First-principles data

crystal  symmetry  case  functional  remark  computed band gap [eV]
Gd2Zr2O7  Fd-3m  -  HSE06  -  4.69
rhombohedral GaHgSbTe  R3m  -  HSE06  -  0.14
triclinic Ti16Zn16O47Te  P1  nonmagnetic calculation  r²SCANh  -  2.49
orthorhombic CuYSrS3  Pnma  -  r²SCAN  -  1.53
monoclinic Bi4B6O15  C2/c  -  r²SCAN  -  3.88
MgV64Si31C32  P-6m2  -  r²SCAN  -  0.00
KCuHfTe3  P21/m  -  r²SCAN+rVV10  -  0.18
GeSb4Se4  P-3m1  -  r²SCAN+rVV10  without spin-orbit coupling  0.00